Computed values

formula, system, functional, remark, result
alpha-cristobalite SiO2 (101) surface carrying 4.9 × 10¹⁴ single silanols/cm², "band of the antisymmetric Si-O stretch of O bonded to two Si (one mode per cell) at the reacting site after the step O-SiMe3* + Si2Cl6 → O-Si(SiCl3)Cl2* + SiMe3Cl (earlier: SiMe3(NMe2) binds at O-H and loses NMe2 as HNMe2; SiCl3 = trichlorosilyl), cell area 1.6 nm²", rev-vdW-DF2, the product may have lower forms, average length of the stretching bonds 1.633 Å
amorphous InGaZnO4 with 6.9 OH/nm², "band of the Ga-O stretch of O bonded to Ga and Si (one mode per cell) at the reacting site after the step O-Si(SiCl3)Cl2* + H2O → O-Si(SiCl3)Cl(OH)* + HCl (earlier: Si2Cl6 binds at O-H and loses Cl as HCl; SiCl3 = trichlorosilyl), cell area 1.2 nm²", r2SCAN+rVV10, "one small patch, and a learned potential made the glass; the product may have lower forms", average length of the stretching bonds 1.802 Å; longitudinal Cartesian force constant between the bonded atoms 16.6 eV/Å²; assigned motion's contribution to the vibrational band 49 %
bare Co(0001), "band of the C-N stretch of NH bonded to C and two Co (one mode per cell) at the reacting site after the step aniline → NHPh* + H* (aniline dissociates at a bond to H), 0.8 nm² cell", rev-vdW-DF2, the product may have lower forms, average length of the stretching bonds 1.398 Å
bare Ru(0001), "band of the C-H stretch of CH bonded to two C and Ru (the higher in wavenumber of 2 such; one mode per cell) at the reacting site after the step Cu(acac)2 → Cu(acac)* + acac*, 1.0 nm² cell", r2SCAN+rVV10, the product may have lower forms, average length of the stretching bonds 1.085 Å; longitudinal Cartesian force constant between the bonded atoms 31.8 eV/Å²
"hydroxylated monoclinic HfO2(-111), with 2.3 terminal OH and 2.3 bridging OH per nm²", "band of the Hf-Cl stretch of Cl bonded to Hf (mixed with the skeletal bend at Hf bonded to two Cl and three O; 2 modes per cell) at the reacting site before the step (O)2HfCl2* + H2O → (O)2HfCl(OH)* + HCl (earlier: HfCl4 binds at O-H and loses Cl as HCl, then the grafted group loses Cl as HCl to another O-H), 1.3 nm² cell", DFT-PBEsol, -, average length of the stretching bonds 2.340 Å
hydroxylated α-Al2O3(0001) surface with 15.3 bridging OH groups per nm², "band of the Mo-O stretch of O bonded to Al and Mo (one mode per cell) at the reacting site before the step O-MoCl4* + H2O → O-MoCl3(OH)* + HCl (earlier: MoCl5 binds at O-H and loses Cl as HCl), cell area 1.4 nm²", DFT-PBEsol, -, average length of the stretching bonds 1.711 Å
OH-terminated monoclinic ZrO2(-111) (4.5 bridging OH nm⁻²), "band of the O-H stretch of OH bonded to Hf and two Zr (one mode per cell) at the reacting site after the step O-H* + O-HfCl3* → (O)2HfCl2* + HCl (earlier: HfCl4 binds at O-H and loses Cl as HCl), cell area 1.3 nm²", DFT-PBEsol, the product may have lower forms, average length of the stretching bonds 0.978 Å
otherwise H-passivated (110) surface of Si, "band of the antisymmetric Sn-Cl stretch of Cl bonded to Sn (2 modes per cell) at the reacting site after the step SnCl4(g) → SnCl3* + Cl* (at two bonded surface atoms (bare Si and bare Si)), cell area 1.3 nm²", r2SCAN+rVV10, the product may have lower forms, average length of the stretching bonds 2.341 Å; longitudinal Cartesian force constant between the bonded atoms 11.7 eV/Å²